Relaxed structures from a DFT study of In on Hf's site near the interface of amorphous HfO2 on amorphous In3GaZn2O8

They can include metastable forms and reference structures, such as a clean host or a free molecule. Learned potentials proposed many of the starting structures, and made any amorphous part.

A periodic cell (Ga10Hf39In31O160Zn20, charge +1), relaxed in HSE06:
260
Lattice="11 0 0 0 11 0 0 0 26.6804" pbc="T T T"
O 4.345 5.963 0.31
In 1.652 9.351 0.295
O 3.486 8.483 0.596
O 5.218 0.148 0.723
Ga 0.862 4.091 0.728
O 10.538 5.411 0.907
In 9.656 1.843 0.978
O 0.403 7.829 1.104
Zn 5.025 2.032 1.181
O 7.029 5.375 1.435
Zn 6.908 7.476 1.434
O 8.872 7.364 1.545
O 7.496 9.671 1.459
In 9.607 9.418 1.816
O 0.606 2.65 1.923
O 1.98 5.107 1.923
In 4.801 9.589 2.018
O 0.668 10.255 1.961
In 1.872 0.997 2.078
In 3.678 6.603 2.099
Zn 7.164 0.446 2.213
In 8.905 5.301 2.343
Ga 0.741 6.48 2.366
O 9.21 0.454 2.496
O 3.551 2.21 2.512
O 6.459 2.355 2.544
Zn 5.993 4.204 2.513
O 9.179 3.246 2.776
O 5.367 7.706 2.759
O 3.092 10.451 3.003
O 2.124 7.411 3.212
Zn 3.034 3.904 3.285
O 4.617 5.117 3.442
O 10.513 5.999 3.639
O 5.785 10.756 3.579
In 1.506 9.268 3.736
Zn 4.242 0.902 3.892
O 10.238 9.116 3.907
Zn 7.785 2.434 3.984
In 0.002 3.411 4.007
O 7.908 5.647 4.245
O 0.673 1.311 4.295
In 9.938 0.152 4.521
In 5.751 6.626 4.682
In 9.225 7.398 4.682
O 1.846 4.048 4.758
O 7.267 8.122 4.864
O 8.02 0.702 4.982
In 6.635 9.966 5.335
O 3.462 1.341 5.545
O 7.07 3.11 5.699
O 9.807 3.692 5.651
O 3.814 6.927 5.681
O 1.83 9.286 5.774
Ga 8.091 4.668 5.86
In 2.602 5.277 6.244
In 1.523 1.125 6.264
O 4.733 9.718 6.337
O 6.32 5.536 6.351
O 10.656 0.032 6.527
Ga 3.346 8.48 6.543
O 9.889 7.907 6.564
Ga 4.249 0.408 6.938
Zn 5.511 3.6 6.88
In 7.622 1.438 6.976
Zn 0.292 9.163 6.986
O 7.436 10.368 7.222
O 5.563 1.577 7.412
O 3.842 4.271 7.503
O 8.81 5.295 7.472
O 1.018 5.505 7.503
In 10.576 3.964 7.675
O 2.725 0.275 7.933
O 0.851 2.242 7.931
Ga 9.158 7.023 7.958
O 9.089 2.306 8.086
Zn 6.372 6.048 8.172
O 2.834 8.098 8.277
In 10.308 0.572 8.573
O 6.341 4.081 8.818
O 7.547 7.542 8.756
O 0.47 9.751 8.874
Zn 1.477 6.71 8.992
In 7.035 9.644 9.093
O 10.42 7.007 9.305
Zn 5.431 1.323 9.421
Zn 2.14 1.916 9.364
In 4.312 4.457 9.549
In 2.604 9.777 9.54
O 5.024 10.387 9.584
O 7.296 1.262 9.733
O 9.036 10.03 9.747
In 8.028 3.359 9.758
O 10.046 4.228 9.806
O 5.274 6.412 9.825
O 3.989 2.447 9.895
O 2.667 5.645 10.266
Ga 10.502 8.788 10.269
O 10.436 1.177 10.531
O 1.338 8.03 10.727
O 2.325 0.432 10.762
Ga 9.813 5.888 10.797
In 7.014 7.034 10.978
In 3.785 7.183 11.107
In 8.525 0.572 11.245
O 1.659 2.951 11.197
O 8.018 5.253 11.18
O 6.638 9.047 11.169
O 9.174 7.646 11.335
Ga 5.167 10.124 11.528
In 10.623 3.011 11.579
O 3.583 9.134 11.573
O 8.532 2.69 11.779
Zn 0.761 0.368 11.857
In 3.564 1.907 11.929
O 4.048 4.046 12.116
In 2.043 4.768 12.12
O 10.807 9.672 12.104
O 5.43 0.869 12.232
O 10.887 5.212 12.192
O 5.401 6.716 12.535
In 1.322 8.306 12.8
Zn 8.058 4.192 12.909
O 8.06 10.686 13.016
In 9.124 8.786 13.086
O 10.871 1.518 13.175
O 2.585 6.576 13.209
Ga 4.995 5.065 13.267
O 2.648 1.017 13.596
O 5.223 9.857 13.707
O 6.396 4.034 13.796
O 10.702 7.473 13.883
Zn 5.883 8.038 13.927
O 1.27 3.927 13.989
O 7.736 7.723 14.085
Hf 6.375 0.413 14.196
Zn 3.387 10.362 14.333
O 9.187 4.617 14.431
Hf 10.992 5.566 14.39
Zn 9.81 0.743 14.679
Hf 1.227 2.031 14.714
O 2.235 8.761 14.677
O 4.332 5.26 15.008
O 5.2 1.888 15.137
Hf 3.145 6.957 15.321
O 8.1 0.444 15.367
O 0.512 10.959 15.399
Zn 8.308 6.644 15.51
O 4.904 7.946 15.621
O 10.453 2.443 15.663
Hf 5.82 3.852 15.761
O 1.501 5.907 15.847
O 5.925 10.778 16.23
O 2.468 2.313 16.332
O 10.028 5.912 16.285
O 3.151 10.696 16.3
O 7.488 2.772 16.399
Hf 9.261 3.845 16.438
O 6.976 5.398 16.361
Hf 1.388 9.725 16.643
Hf 4.377 1.161 16.909
O 7.661 7.883 17.025
Hf 5.827 8.884 17.133
Hf 7.784 0.882 17.293
O 2.547 7.808 17.286
O 10.84 8.268 17.341
O 4.695 3.343 17.368
O 0.161 4.059 17.637
O 9.465 10.657 17.645
Hf 0.672 6.389 17.669
Hf 2.026 3.262 17.994
O 8.624 4.615 18.222
O 9.239 2.037 18.265
Hf 7.114 6.027 18.304
Hf 9.082 8.761 18.282
O 5.971 1.232 18.425
O 5.318 7.36 18.367
O 4.519 9.865 18.471
O 7.248 9.937 18.489
O 1.273 10.64 18.47
O 2.205 5.151 18.729
O 3.459 1.862 18.858
Hf 10.449 0.526 19.237
O 0.912 2.053 19.156
Hf 3.593 8.102 19.277
Hf 5.29 3.089 19.439
Hf 10.036 3.644 19.446
O 5.979 4.884 19.35
O 10.673 5.835 19.505
O 8.368 7.175 19.467
O 1.461 7.662 19.688
O 10.014 9.456 19.957
Hf 5.987 10.551 19.96
Hf 2.411 0.605 20.089
O 6.738 2.455 20.604
Hf 1.516 5.754 20.639
O 3.602 6.584 20.636
O 9.836 1.917 20.719
O 8.692 4.472 20.724
O 2.705 9.639 20.664
O 5.109 8.945 20.82
O 0.612 0.132 21.014
O 4.465 0.703 21.023
O 0.496 3.967 21.019
O 4.257 3.688 21.139
Hf 9.291 6.315 21.12
Hf 0.686 9.015 21.151
O 7.383 10.597 21.321
O 2.313 1.887 21.706
O 0.095 6.965 21.86
Hf 0.334 2.129 22.091
Hf 7.496 3.507 22.056
O 8.053 7.585 22.09
Hf 4.382 5.525 22.192
O 4.422 0.158 22.37
O 6.391 5.205 22.407
O 2.257 5.643 22.535
Hf 3.91 9.043 22.492
Hf 4.131 2.312 22.745
Hf 8.219 9.501 22.664
O 1.972 8.539 22.766
O 10.225 9.367 22.781
O 8.852 5.317 23.064
O 4.781 7.348 23.183
O 6.159 2.414 23.308
O 8.886 2.601 23.305
O 0.585 0.682 23.713
O 4.014 4.129 23.682
O 0.426 3.243 23.81
Hf 7.288 6.571 23.804
Hf 1.337 6.885 23.82
O 7.27 8.619 24.249
O 8.612 10.896 24.231
O 3.184 1.692 24.442
Hf 9.726 4.206 24.571
O 3.948 9.377 24.551
Hf 7.534 1.702 24.693
Hf 10.513 10.243 24.67
O 6.155 0.198 24.908
O 10.941 5.916 24.902
O 5.75 5.901 25.011
O 2.832 6.438 25.028
O 0.626 8.536 25.219
Hf 1.194 1.876 25.266
In 4.18 0.2 25.548
O 8.017 3.531 25.488
O 8.438 6.233 25.472
Hf 4.515 7.568 25.519
Hf 3.849 4.518 25.657
Hf 7.325 9.916 26.058
O 10.867 0.542 26.183
O 10.609 3.11 26.21
O 2.181 3.559 26.21
O 9.312 9.143 26.175
Zn 6.768 4.746 26.316
Hf 10.035 7.132 26.361
O 5.21 3.318 26.461
O 2.355 0.408 26.64
O 7.993 0.98 26.618
O 6.045 8.384 26.555

A periodic cell (Ga10Hf39In31O160Zn20, charge +1), relaxed in HSE06:
260
Lattice="11 0 0 0 11 0 0 0 26.6804" pbc="T T T"
O 4.327 5.947 0.329
In 1.656 9.345 0.334
O 3.489 8.469 0.59
O 5.341 10.934 0.558
Zn 6.092 1.737 0.685
Ga 0.849 4.118 0.728
O 10.512 5.435 0.902
In 9.67 1.852 0.998
O 0.323 7.882 1.137
Zn 6.866 7.379 1.44
O 6.986 5.287 1.451
O 8.817 7.342 1.54
O 7.506 9.722 1.5
In 9.627 9.402 1.813
O 0.594 2.654 1.896
O 1.937 5.134 1.936
In 1.954 1.05 2.027
In 4.828 9.579 2.039
O 0.706 10.306 1.972
Zn 5.655 3.983 2.113
In 3.651 6.588 2.125
In 8.855 5.291 2.359
Ga 0.704 6.505 2.374
O 9.277 0.441 2.494
O 6.473 2.221 2.54
O 3.549 2.266 2.538
Zn 7.293 0.286 2.671
O 9.186 3.248 2.775
O 5.361 7.68 2.754
O 3.135 10.469 2.953
O 2.097 7.45 3.186
Zn 3 3.896 3.328
O 4.62 5.07 3.363
O 10.489 5.995 3.639
In 1.542 9.323 3.73
O 5.735 10.669 3.687
Zn 4.294 1.003 3.816
O 10.242 9.12 3.906
Zn 7.751 2.55 3.959
In 10.993 3.426 4.013
O 0.658 1.355 4.325
O 7.92 5.641 4.276
In 9.96 0.157 4.536
In 5.777 6.516 4.623
In 9.231 7.401 4.691
O 1.818 4.065 4.798
O 7.998 0.67 4.904
O 7.255 8.073 4.87
In 6.605 9.876 5.427
O 3.471 1.295 5.517
O 7.074 3.1 5.697
O 9.798 3.698 5.666
O 3.823 6.891 5.663
O 1.848 9.262 5.769
Ga 8.091 4.667 5.887
In 1.533 1.171 6.263
In 2.6 5.275 6.275
O 6.305 5.5 6.359
O 4.739 9.675 6.432
O 10.672 0.032 6.534
Ga 3.351 8.436 6.542
O 9.893 7.913 6.574
Ga 4.24 0.394 6.924
In 7.634 1.426 6.923
Zn 5.507 3.581 6.895
Zn 0.311 9.163 6.984
O 7.487 10.365 7.235
O 5.576 1.549 7.398
O 3.831 4.239 7.521
O 8.799 5.301 7.497
O 1.011 5.505 7.525
In 10.569 3.964 7.686
O 2.724 0.295 7.937
O 0.845 2.251 7.942
Ga 9.154 7.034 7.966
O 9.073 2.288 8.08
Zn 6.375 6.043 8.172
O 2.828 8.081 8.282
In 10.306 0.563 8.574
O 6.339 4.066 8.823
O 7.538 7.552 8.755
O 0.477 9.745 8.878
Zn 1.47 6.707 9.009
In 7.041 9.66 9.113
O 10.412 7.003 9.316
Zn 5.433 1.314 9.407
Zn 2.146 1.912 9.364
In 2.613 9.779 9.528
In 4.316 4.448 9.562
O 5.02 10.379 9.596
O 7.292 1.233 9.755
In 8.024 3.334 9.759
O 10.037 4.215 9.811
O 5.278 6.404 9.825
O 9.045 10.021 9.761
O 3.997 2.437 9.901
O 2.672 5.64 10.274
Ga 10.507 8.782 10.274
O 10.439 1.174 10.53
O 1.337 8.019 10.732
O 2.33 0.425 10.764
Ga 9.806 5.88 10.802
In 7.016 7.034 10.978
In 3.788 7.184 11.1
O 1.664 2.947 11.201
O 8.012 5.246 11.183
O 6.639 9.046 11.182
In 8.536 0.563 11.26
O 9.17 7.638 11.344
Ga 5.165 10.12 11.539
In 10.626 3.007 11.579
O 3.58 9.13 11.583
O 8.534 2.683 11.784
Zn 0.764 0.362 11.855
In 3.566 1.901 11.93
O 4.053 4.042 12.116
In 2.046 4.765 12.124
O 10.809 9.668 12.109
O 5.431 0.865 12.247
O 10.886 5.205 12.194
O 5.399 6.715 12.536
In 1.327 8.304 12.802
Zn 8.059 4.188 12.91
O 8.069 10.681 13.032
In 9.127 8.778 13.092
O 10.874 1.512 13.175
O 2.58 6.571 13.22
Ga 4.998 5.063 13.265
O 2.652 1.013 13.599
O 5.224 9.851 13.714
O 6.398 4.034 13.802
O 10.706 7.47 13.887
Zn 5.884 8.033 13.932
O 1.275 3.925 13.992
O 7.736 7.722 14.095
Hf 6.375 0.412 14.2
Zn 3.389 10.357 14.333
O 9.188 4.617 14.434
Hf 10.996 5.563 14.392
Zn 9.81 0.741 14.678
Hf 1.23 2.028 14.714
O 2.234 8.759 14.684
O 4.331 5.259 15.006
O 5.202 1.888 15.145
Hf 3.146 6.954 15.321
O 8.098 0.462 15.372
O 0.511 10.957 15.405
Zn 8.31 6.641 15.515
O 4.903 7.943 15.628
O 10.458 2.445 15.66
Hf 5.817 3.857 15.764
O 1.505 5.903 15.853
O 5.926 10.776 16.234
O 2.468 2.304 16.335
O 10.032 5.913 16.285
O 3.155 10.691 16.302
O 7.484 2.783 16.408
Hf 9.265 3.843 16.438
O 6.966 5.407 16.363
Hf 1.391 9.723 16.644
Hf 4.374 1.159 16.91
O 7.66 7.888 17.03
Hf 5.826 8.886 17.137
Hf 7.784 0.892 17.295
O 2.544 7.807 17.293
O 10.84 8.271 17.344
O 4.678 3.352 17.368
O 0.172 4.067 17.637
O 9.462 10.662 17.648
Hf 0.676 6.394 17.671
Hf 2.038 3.268 17.993
O 9.252 2.05 18.244
O 8.628 4.625 18.218
Hf 7.116 6.033 18.303
Hf 9.083 8.766 18.286
O 5.967 1.238 18.423
O 5.314 7.365 18.374
O 4.516 9.871 18.479
O 7.248 9.942 18.498
O 1.279 10.642 18.474
O 2.211 5.156 18.743
O 3.463 1.865 18.867
Hf 10.457 0.532 19.227
O 0.922 2.059 19.153
O 5.974 4.891 19.343
Hf 3.592 8.106 19.281
Hf 5.283 3.098 19.431
Hf 10.045 3.655 19.438
O 10.679 5.845 19.507
O 8.368 7.184 19.467
O 1.463 7.671 19.698
O 10.018 9.458 19.963
Hf 5.99 10.56 19.963
Hf 2.411 0.611 20.096
O 6.753 2.477 20.57
Hf 1.514 5.76 20.646
O 9.837 1.919 20.691
O 8.703 4.498 20.71
O 3.597 6.603 20.665
O 2.706 9.645 20.677
O 5.117 8.951 20.822
O 0.609 0.14 21.019
O 4.465 0.708 21.038
O 0.488 3.969 21.024
O 4.259 3.695 21.146
Hf 9.293 6.34 21.122
Hf 0.687 9.021 21.165
O 7.375 10.624 21.338
O 2.305 1.893 21.715
O 0.097 6.974 21.867
Hf 7.493 3.545 22.017
Hf 0.313 2.128 22.09
O 8.041 7.612 22.081
Hf 4.367 5.522 22.215
O 4.411 0.156 22.381
O 6.381 5.228 22.384
O 2.245 5.631 22.548
Hf 3.92 9.031 22.488
Hf 4.12 2.314 22.741
Hf 8.217 9.518 22.671
O 1.98 8.531 22.78
O 10.227 9.374 22.802
O 8.835 5.357 23.053
O 8.935 2.617 23.21
O 4.81 7.343 23.186
O 6.175 2.421 23.254
O 0.576 0.692 23.733
O 4.037 4.117 23.712
O 0.443 3.258 23.803
Hf 7.245 6.606 23.778
Hf 1.342 6.884 23.839
O 7.237 8.657 24.239
O 8.623 10.917 24.233
O 3.186 1.723 24.454
Hf 9.744 4.217 24.524
O 3.965 9.358 24.547
Hf 7.571 1.701 24.572
Hf 10.508 10.246 24.697
O 6.148 0.263 24.875
O 10.907 5.942 24.896
O 5.728 5.882 25.008
O 2.837 6.408 25.032
Hf 1.178 1.902 25.276
O 0.617 8.543 25.25
O 7.997 3.552 25.359
In 4.142 0.189 25.516
O 8.386 6.265 25.469
Hf 4.497 7.551 25.539
Hf 3.905 4.475 25.705
Hf 7.228 9.927 26.111
O 10.814 0.583 26.195
O 10.586 3.146 26.191
O 2.183 3.579 26.215
O 9.264 9.168 26.189
Zn 6.894 4.852 26.27
Hf 9.988 7.142 26.367
O 2.332 0.394 26.598
O 7.892 1.137 26.606
O 6.083 8.301 26.553
O 5.287 3.36 26.66

A periodic cell (Ga10Hf39In31O160Zn20, net moment 1 μB), relaxed in HSE06:
260
Lattice="11 0 0 0 11 0 0 0 26.6804" pbc="T T T"
O 4.351 5.89 0.316
In 1.68 9.319 0.284
O 5.211 0.111 0.71
Ga 0.866 4.079 0.73
O 3.484 8.408 0.656
O 10.542 5.402 0.915
In 9.668 1.83 0.966
O 0.412 7.814 1.11
Zn 5.029 1.994 1.165
O 7.037 5.352 1.434
Zn 6.917 7.453 1.433
O 7.493 9.653 1.468
O 8.879 7.352 1.56
In 9.614 9.411 1.807
O 0.611 2.632 1.926
O 1.974 5.089 1.937
In 1.884 0.977 2.045
In 4.814 9.562 2.017
O 0.68 10.238 1.952
In 3.674 6.582 2.09
Zn 7.171 0.441 2.188
In 8.909 5.286 2.345
Ga 0.741 6.466 2.373
O 9.219 0.444 2.493
O 3.556 2.193 2.501
O 6.454 2.338 2.54
Zn 5.978 4.186 2.489
O 9.182 3.233 2.781
O 5.375 7.677 2.766
O 3.101 10.436 2.998
O 2.124 7.383 3.236
Zn 3.033 3.883 3.283
O 4.616 5.095 3.445
O 10.513 5.986 3.648
O 5.791 10.745 3.574
In 1.512 9.252 3.722
Zn 4.243 0.886 3.884
O 10.242 9.109 3.904
Zn 7.78 2.422 3.977
In 0.005 3.396 4.005
O 7.908 5.642 4.245
O 0.671 1.305 4.302
In 9.941 0.142 4.516
In 5.754 6.611 4.676
In 9.226 7.393 4.674
O 1.85 4.03 4.764
O 7.268 8.113 4.878
O 8.023 0.696 4.981
In 6.637 9.96 5.33
O 3.466 1.335 5.538
O 7.071 3.105 5.695
O 9.811 3.692 5.652
O 3.818 6.922 5.684
O 1.829 9.286 5.765
Ga 8.093 4.662 5.856
In 2.601 5.274 6.238
In 1.524 1.121 6.26
O 4.734 9.716 6.334
O 6.318 5.528 6.352
O 10.652 0.029 6.527
Ga 3.345 8.479 6.535
O 9.89 7.906 6.558
Ga 4.252 0.407 6.935
Zn 5.511 3.6 6.879
In 7.621 1.435 6.972
Zn 0.294 9.162 6.983
O 7.431 10.367 7.22
O 5.563 1.578 7.413
O 3.84 4.269 7.502
O 8.808 5.297 7.467
O 1.019 5.506 7.5
In 10.575 3.965 7.673
O 2.725 0.275 7.926
O 0.851 2.243 7.926
Ga 9.149 7.028 7.951
O 9.085 2.307 8.082
Zn 6.368 6.05 8.173
O 2.826 8.101 8.268
In 10.306 0.572 8.572
O 7.54 7.546 8.749
O 6.338 4.082 8.817
O 0.471 9.753 8.87
Zn 1.474 6.715 8.991
In 7.031 9.651 9.094
O 10.411 7.011 9.298
Zn 5.429 1.323 9.427
Zn 2.134 1.92 9.364
In 4.308 4.461 9.549
In 2.608 9.777 9.537
O 5.02 10.39 9.582
O 7.296 1.259 9.731
O 9.035 10.034 9.743
In 8.026 3.359 9.754
O 10.041 4.229 9.799
O 5.27 6.414 9.83
O 3.986 2.452 9.894
O 2.662 5.646 10.259
Ga 10.499 8.792 10.266
O 10.431 1.186 10.525
O 1.324 8.025 10.72
O 2.318 0.437 10.751
Ga 9.806 5.895 10.788
In 7.007 7.041 10.985
In 3.779 7.176 11.127
O 1.653 2.955 11.193
O 8.013 5.258 11.171
O 6.639 9.056 11.163
In 8.525 0.577 11.25
O 9.166 7.652 11.332
O 3.573 9.137 11.548
Ga 5.162 10.123 11.539
In 10.615 3.018 11.582
O 8.522 2.698 11.772
Zn 0.76 0.374 11.857
In 3.562 1.911 11.929
O 4.044 4.055 12.115
In 2.035 4.773 12.116
O 10.803 9.678 12.095
O 5.425 0.876 12.224
O 10.879 5.222 12.178
O 5.405 6.733 12.542
In 1.319 8.31 12.793
Zn 8.053 4.201 12.908
O 8.06 10.692 13.021
In 9.121 8.791 13.086
O 10.839 1.514 13.164
O 2.596 6.585 13.183
Ga 4.982 5.082 13.273
O 2.626 1.005 13.573
O 5.21 9.854 13.676
O 6.395 4.071 13.796
O 10.698 7.481 13.869
O 1.246 3.929 13.968
Zn 5.877 8.044 13.961
O 7.734 7.732 14.094
Hf 6.367 0.412 14.209
Zn 3.38 10.364 14.334
O 9.196 4.6 14.422
Hf 10.98 5.573 14.384
Zn 9.796 0.738 14.697
Hf 1.204 2.029 14.697
O 2.235 8.763 14.66
O 4.326 5.287 15.009
O 5.209 1.912 15.105
Hf 3.141 6.983 15.338
O 8.085 0.441 15.384
O 0.5 10.954 15.393
Zn 8.3 6.695 15.554
O 4.898 7.969 15.65
O 10.449 2.441 15.664
Hf 5.828 3.878 15.769
O 1.491 5.916 15.833
O 5.882 10.767 16.193
O 2.468 2.362 16.261
O 10.015 5.937 16.266
O 3.129 10.715 16.29
O 7.489 2.79 16.387
Hf 9.258 3.858 16.44
O 6.969 5.427 16.375
Hf 1.378 9.736 16.665
Hf 4.357 1.197 16.867
O 7.651 7.915 17.052
Hf 5.82 8.917 17.179
Hf 7.786 0.902 17.314
O 4.687 3.371 17.348
O 2.516 7.824 17.274
O 10.813 8.285 17.366
O 0.146 4.097 17.61
Hf 0.658 6.412 17.662
O 9.47 10.677 17.663
Hf 2.019 3.297 17.939
O 8.631 4.64 18.22
O 9.244 2.065 18.253
Hf 7.092 6.021 18.335
Hf 9.053 8.796 18.323
O 5.956 1.256 18.354
O 5.311 7.367 18.394
O 4.504 9.874 18.498
O 7.226 9.996 18.507
O 1.286 10.666 18.467
O 3.392 1.883 18.726
O 2.193 5.172 18.717
O 0.902 2.11 19.133
Hf 10.48 0.553 19.233
O 5.974 4.828 19.328
Hf 3.606 8.118 19.333
Hf 5.268 3.017 19.447
Hf 10.05 3.665 19.439
O 10.683 5.861 19.504
O 8.356 7.184 19.487
O 1.485 7.691 19.713
O 10.024 9.477 19.979
Hf 5.913 10.632 20.021
Hf 2.483 0.651 20.094
O 6.812 2.458 20.545
Hf 1.527 5.769 20.641
O 9.841 1.932 20.711
O 8.714 4.492 20.728
O 3.613 6.572 20.657
O 2.719 9.673 20.694
O 4.507 0.952 20.771
O 5.095 8.965 20.852
O 0.641 0.163 21.003
O 0.493 3.986 21.028
O 4.286 3.679 21.145
Hf 9.303 6.331 21.13
Hf 0.707 9.052 21.167
O 7.358 10.606 21.346
O 2.309 1.915 21.707
O 0.11 6.972 21.869
Hf 7.507 3.492 22.029
Hf 0.332 2.138 22.086
O 8.055 7.593 22.098
Hf 4.393 5.482 22.213
O 6.411 5.198 22.396
O 2.262 5.631 22.54
Hf 3.92 9.054 22.541
Hf 4.16 2.191 22.682
Hf 8.217 9.51 22.665
O 4.394 0.052 22.753
O 1.972 8.544 22.788
O 10.23 9.382 22.784
O 8.865 5.334 23.075
O 4.812 7.337 23.221
O 6.2 2.389 23.283
O 8.911 2.604 23.294
O 0.589 0.679 23.71
O 4.038 4.069 23.663
O 0.442 3.244 23.816
Hf 7.284 6.57 23.8
Hf 1.351 6.874 23.82
O 8.624 10.899 24.24
O 7.286 8.623 24.26
O 3.192 1.711 24.461
Hf 9.737 4.201 24.561
Hf 7.545 1.696 24.686
O 3.884 9.294 24.661
Hf 10.521 10.242 24.672
O 6.173 0.19 24.929
O 10.947 5.912 24.907
O 5.762 5.852 25.011
O 2.835 6.384 25.033
O 0.623 8.523 25.229
Hf 1.21 1.875 25.255
In 4.182 0.177 25.507
O 8.041 3.516 25.49
O 8.436 6.241 25.481
Hf 4.516 7.503 25.542
Hf 3.868 4.449 25.625
Hf 7.321 9.899 26.063
O 10.875 0.547 26.183
O 10.62 3.112 26.211
O 2.194 3.535 26.232
O 9.32 9.142 26.191
Zn 6.781 4.721 26.313
O 5.242 3.269 26.444
Hf 10.04 7.123 26.36
O 2.365 0.374 26.634
O 7.993 0.971 26.634
O 6.052 8.351 26.56
